Computed values

r²SCAN run on Ni3Cu (space group Imm2, #44) finished: Im ε_inter at ħω = 0.5 eV = 85, Im ε_inter at ħω = 0.75 eV = 52, Im ε_inter at ħω = 1 eV = 38, Im ε_inter at ħω = 1.25 eV = 35, Im ε_inter at ħω = 1.5 eV = 28, Im ε_inter at ħω = 2 eV = 18
r²SCAN run on ZrTaAlC (space group P-3m1, #164) finished: mean Bader basin volume V_Bader of Zr = 14.0 Å³, mean Bader basin volume V_Bader of Ta = 15.9 Å³, mean Bader basin volume V_Bader of Al = 20.5 Å³, mean Bader basin volume V_Bader of C = 12.4 Å³
r²SCAN run on Pd7InAs2 (space group I4/mmm, #139) finished: Pd 4d projected DOS at the Fermi level (states/eV per Pd atom) = 0.29, In 5s projected DOS at the Fermi level (states/eV per In atom) = 0.097, In 5p projected DOS at the Fermi level (states/eV per In atom) = 0.16, As 4s projected DOS at the Fermi level (states/eV per As atom) = 0.052, As 4p projected DOS at the Fermi level (states/eV per As atom) = 0.52
r²SCAN+rVV10 run on Tl5AcS4 (space group C2/m, #12) finished: number of electrons in occupied 3p states per S atom = 4.6, occupied S 3p band center relative to the valence band maximum = -2.08 eV
r²SCAN run on CaRu3B2 (space group P6/mmm, #191) finished: wavelength at the reflectance minimum = 420 nm, dip reflectivity R_dip = 36 %
r²SCAN run on Sc2Mg2IrIn6 (space group P4/mmm) finished: reflectance at 450 nm = 51 %, reflectance at 550 nm = 58 %, reflectance at 633 nm = 60 %, reflectance at 650 nm = 60 %
r²SCAN run on YbReSi2O7 (space group C2, #5) finished: energy above the hull (EAH) = 153 meV/atom, cohesive energy of the solid = 6.18 eV per atom, density ρ = 6.69 g/cm³, ΔH_f (incl. SOC) = -2.651 eV per atom
r²SCAN shifted to the HSE06 gap run on ilmenite-type zinc metastannate (space group R-3, #148) finished: ordinary-ray index of refraction at a wavelength of 589 nm = 2.02, refractive index for 589 nm light polarised parallel to the c-axis = 1.98